crystal; space group; method; result
BaCu2As2; I4/mmm; r²SCAN; ρ(300 K) 50.1 uOhm cm
YCoAl2; Cmcm; GGA-PBEsol; "D_calc 4.87 g/cc; decomposition energy (negative if stable) -4 meV per atom; DOS at the Fermi level 0.81 per eV per atom"